DFT results

| Compound | System | Method | Remark | Harmonic wavenumber of the highest-frequency mode [cm^-1] |
|---|---|---|---|---|
| [Ni(H₃SiO₄)(H₂O)₅]+ in water | octahedral, triplet, ligand bound by 1 O, protonated at O ×3; ligand, in any protonation state: silicate | B3LYP-D4/C-PCM with no outer waters | - | 3825 |
| aqueous [WOF5]⁻ | octahedral, singlet | B3LYP-D4/C-PCM with no outer waters | - | 982 |
| [Cu(C₂O₄)₂(H₂O)]2− in water | square pyramidal, doublet, ligand bound by 4 carboxyl O; ligand, in any protonation state: oxalate | B3LYP-D4/C-PCM with no outer waters | - | 3839 |
| water-solvated [Co(C₅H₇O₂)(OH)(H₂O)₂] complex | trigonal bipyramidal, quartet, ligand bound by 2 carbonyl O; ligand, in any protonation state: acetylacetonate | B3LYP-D4/C-PCM with no outer waters | - | 3833 |
| [Cu(C₄H₁₃N₃)(H₂O)]+ in water | roughly tetrahedral, singlet, ligand bound by 3 amine N; ligand, in any protonation state: diethylenetriamine | B3LYP-D4/C-PCM with no outer waters | - | 3840 |
| aqueous [Sn(C2H8N2)(H2O)2]²⁺ | distorted seesaw, singlet, ligand bound by 2 amine N; ligand, in any protonation state: ethylenediamine | B3LYP-D4/C-PCM with no outer waters | - | 3821 |
| [Al(HSO₃)(OH)(H₂O)₄]+ in water | octahedral, singlet, ligand bound by 1 O, protonated at O; ligand, in any protonation state: sulfite | B3LYP-D4/C-PCM with no outer waters | - | 3824 |
| [Ir(OH)₃(H₂O)₃]+ in water | octahedral, doublet | B3LYP-D4/C-PCM with no outer waters | - | 3769 |
| water-solvated [Si(C₃H₃O₄)(OH)₃] complex | tetrahedral, singlet, ligand bound by 1 carboxyl O, protonated at carboxyl O; ligand, in any protonation state: malonate | B3LYP-D4/C-PCM with no outer waters | - | 3811 |
| aqueous [Mg(HPO4)(H2O)5] | octahedral, singlet, ligand bound by 1 phosphoryl O, protonated at phosphoryl O; ligand, in any protonation state: phosphate | B3LYP-D4/C-PCM with no outer waters | - | 3842 |
| [Cr(NH₃)(H₂O)₅]3+ (solvent: water) | octahedral, quartet | B3LYP-D4/C-PCM with no outer waters | - | 3787 |
| water-solvated [AgI(H₂O)] complex | linear, singlet | B3LYP-D4/C-PCM with no outer waters | - | 3818 |
| water-solvated [Ga(C₆H₄O₂)(OH)(H₂O)₃] complex | octahedral, singlet, ligand bound by 2 phenolic O; ligand, in any protonation state: catecholate | B3LYP-D4/C-PCM with no outer waters | - | 3824 |
| monoanion [MoO(OH)₄]⁻ in water solution | distorted square pyramidal, doublet | B3LYP-D4/C-PCM with no outer waters | - | 3768 |
| [Fe(C₂H₃N₃)₂(H₂O)₄]3+ (solvent: water) | octahedral, sextet, ligand bound by 2 ring N, protonated at ring N ×2; ligand, in any protonation state: 1,2,4-triazole | B3LYP-D4/C-PCM with no outer waters | - | 3791 |
| water-solvated [CrCl₃(H₂O)₃] complex | octahedral, quartet | B3LYP-D4/C-PCM with no outer waters | - | 3794 |
| aqueous species Mn(NH₂OH)(H₂O)₅²⁺ | octahedral, sextet, ligand bound by 1 O on N, protonated at amine N; ligand, in any protonation state: hydroxylamine | B3LYP-D4/C-PCM with no outer waters | - | 3832 |
| [Cu(CH₄N₂O)(H₂O)₂]+ in water | distorted T-shaped, singlet, ligand bound by 1 carbonyl O; ligand, in any protonation state: urea | B3LYP-D4/C-PCM with no outer waters | - | 3836 |
| [Ru(NH₃)₄(OH)(H₂O)]+ in water | octahedral, singlet | B3LYP-D4/C-PCM with no outer waters | - | 3792 |
| aqueous species Pd(NH₃)₄²⁺ | square planar, singlet | B3LYP-D4/C-PCM with no outer waters | - | 3551 |
| [Sr(C₂H₄NO₂)(H₂O)₇]+ in water | dodecahedral, singlet, ligand bound by 1 carboxyl O; ligand, in any protonation state: glycinate | B3LYP-D4/C-PCM with no outer waters | - | 3855 |
| monoanion [CuF₂(OH)(H₂O)]⁻ in water solution | square planar, doublet | B3LYP-D4/C-PCM with no outer waters | - | 3823 |
| monoanion [YF₃(OH)(H₂O)₂]⁻ in water solution | distorted octahedral, singlet | B3LYP-D4/C-PCM with no outer waters | - | 3848 |
| aqueous [Ru(C2H3O2)(OH)(H2O)4]⁺ | octahedral, doublet, ligand bound by 1 carboxyl O; ligand, in any protonation state: acetate | B3LYP-D4/C-PCM with no outer waters | a structure keeps a stray imaginary mode | 3806 |